Calculated properties

According to PET-MAD-S 1.6 (machine-learned potential), cubic NaSrAs (F$\bar{4}$3m) has a v$_{L}$ (polycrystal) of 4.077 km/s, a transverse wave speed c$_{T}$ in a polycrystalline solid of 2.315 km/s and a Debye characteristic temperature from elastic data of 243.7 K. At the PBEsol level, triclinic Li$_{2}$CaMgBr$_{4}$Cl$_{2}$ (P1) shows a v$_{L}$ (polycrystal) of 3.760 km/s, a transverse wave speed c$_{T}$ in a polycrystalline solid of 2.021 km/s and a Debye characteristic temperature from elastic data of 232.9 K. At the r2SCAN level, monoclinic ordered Zr$_{0.5}$Ti$_{0.5}$Ta$_{5}$ (C2/m) shows a v$_{L}$ (polycrystal) of 4.140 km/s, a transverse wave speed c$_{T}$ in a polycrystalline solid of 1.940 km/s and a Debye characteristic temperature from elastic data of 246.7 K. At the PET-OMat-S (machine-learned potential) level, RbPN2 (Fd-3m) shows a v$_{L}$ (polycrystal) of 8.121 km/s, a transverse wave speed c$_{T}$ in a polycrystalline solid of 4.901 km/s and a Debye characteristic temperature from elastic data of 678.7 K. According to PBEsol, monoclinic Sc$_{6}$Pt$_{4}$AlGa (C2/m) has a v$_{L}$ (polycrystal) of 4.425 km/s, a transverse wave speed c$_{T}$ in a polycrystalline solid of 2.101 km/s and a Debye characteristic temperature from elastic data of 266.8 K. According to MACE-MPA-0 (machine-learned potential), cubic TiOs$_{2}$Ge (Fm$\bar{3}$m) has a v$_{L}$ (polycrystal) of 5.933 km/s, a transverse wave speed c$_{T}$ in a polycrystalline solid of 2.887 km/s and a Debye characteristic temperature from elastic data of 397.9 K. At the MACE-MPA-0 (machine-learned potential) level, cubic MgScNi$_{4}$ (F$\bar{4}$3m) shows a v$_{L}$ (polycrystal) of 5.828 km/s, a transverse wave speed c$_{T}$ in a polycrystalline solid of 3.150 km/s and a Debye characteristic temperature from elastic data of 440.9 K. At the PBEsol level, orthorhombic LaPdGaAl$_{2}$ (Imm2) shows a v$_{L}$ (polycrystal) of 4.906 km/s, a transverse wave speed c$_{T}$ in a polycrystalline solid of 2.629 km/s and a Debye characteristic temperature from elastic data of 322.8 K. According to r2SCAN, Ca4Sn6AlZn (P1) has a v$_{L}$ (polycrystal) of 3.649 km/s, a transverse wave speed c$_{T}$ in a polycrystalline solid of 1.792 km/s and a Debye characteristic temperature from elastic data of 201.0 K. According to PET-OMat-S (machine-learned potential), cubic AgGa$_{7}$ (Fm$\bar{3}$m) has a v$_{L}$ (polycrystal) of 3.094 km/s, a transverse wave speed c$_{T}$ in a polycrystalline solid of 0.938 km/s and a Debye characteristic temperature from elastic data of 119.7 K. According to MACE-MPA-0 (machine-learned potential), cubic Ir$_{2}$Si (Fm$\bar{3}$m) has a v$_{L}$ (polycrystal) of 4.816 km/s, a transverse wave speed c$_{T}$ in a polycrystalline solid of 2.487 km/s and a Debye characteristic temperature from elastic data of 335.6 K. At the PET-OMAD-S (machine-learned potential) level, cubic Nb$_{6}$PtAg (Pm$\bar{3}$) shows a v$_{L}$ (polycrystal) of 5.008 km/s, a transverse wave speed c$_{T}$ in a polycrystalline solid of 2.426 km/s and a Debye characteristic temperature from elastic data of 315.0 K. At the PBEsol level, triclinic InGa$_{3}$S$_{2}$Te$_{4}$ (P1) shows a v$_{L}$ (polycrystal) of 3.022 km/s, a transverse wave speed c$_{T}$ in a polycrystalline solid of 1.778 km/s and a Debye characteristic temperature from elastic data of 190.5 K. At the PET-MAD-S 1.6 (machine-learned potential) level, TaPtAl (F-43m) shows a v$_{L}$ (polycrystal) of 4.644 km/s, a transverse wave speed c$_{T}$ in a polycrystalline solid of 2.349 km/s and a Debye characteristic temperature from elastic data of 296.8 K. According to PBEsol, Sr3Ca3Pt3Ag2Au (C2) has a v$_{L}$ (polycrystal) of 3.271 km/s, a transverse wave speed c$_{T}$ in a polycrystalline solid of 1.724 km/s and a Debye characteristic temperature from elastic data of 195.2 K. According to MACE-MPA-0 (machine-learned potential), cubic ordered RuGe$_{0.5}$Si$_{0.5}$ (Fm$\bar{3}$m) has a v$_{L}$ (polycrystal) of 6.641 km/s, a transverse wave speed c$_{T}$ in a polycrystalline solid of 3.202 km/s and a Debye characteristic temperature from elastic data of 452.9 K. At the PBEsol level, orthorhombic Cs$_{2}$SICl$_{3}$Br$_{2}$ (Fmm2) shows a v$_{L}$ (polycrystal) of 2.249 km/s, a transverse wave speed c$_{T}$ in a polycrystalline solid of 1.278 km/s and a Debye characteristic temperature from elastic data of 132.5 K. At the PBEsol level, orthorhombic La$_{2}$Sc$_{3}$P$_{4}$As (Imm2) shows a v$_{L}$ (polycrystal) of 5.584 km/s, a transverse wave speed c$_{T}$ in a polycrystalline solid of 3.083 km/s and a Debye characteristic temperature from elastic data of 365.2 K. At the PBEsol0 level, cubic SrCaGe (F$\bar{4}$3m) shows a v$_{L}$ (polycrystal) of 4.301 km/s, a transverse wave speed c$_{T}$ in a polycrystalline solid of 2.597 km/s and a Debye characteristic temperature from elastic data of 265.6 K. According to PBEsol, rhombohedral Rb$_{2}$I$_{2}$Br$_{3}$Cl (R3m) has a v$_{L}$ (polycrystal) of 1.967 km/s, a transverse wave speed c$_{T}$ in a polycrystalline solid of 0.987 km/s and a Debye characteristic temperature from elastic data of 100.2 K. According to PBEsol, La2Sc4In3Ga3 (I4/mmm) has a v$_{L}$ (polycrystal) of 4.160 km/s, a transverse wave speed c$_{T}$ in a polycrystalline solid of 2.178 km/s and a Debye characteristic temperature from elastic data of 257.4 K. At the PBEsol level, cubic NaAgSe (F$\bar{4}$3m) shows a v$_{L}$ (polycrystal) of 3.634 km/s, a transverse wave speed c$_{T}$ in a polycrystalline solid of 1.862 km/s and a Debye characteristic temperature from elastic data of 221.4 K. At the MACE-MPA-0 (machine-learned potential) level, BaSrGa4 (F-43m) shows a v$_{L}$ (polycrystal) of 3.389 km/s, a transverse wave speed c$_{T}$ in a polycrystalline solid of 2.033 km/s and a Debye characteristic temperature from elastic data of 230.6 K. At the PBEsol level, triclinic MgZnGeSe$_{3}$S (P1) shows a v$_{L}$ (polycrystal) of 3.888 km/s, a transverse wave speed c$_{T}$ in a polycrystalline solid of 2.185 km/s and a Debye characteristic temperature from elastic data of 252.5 K.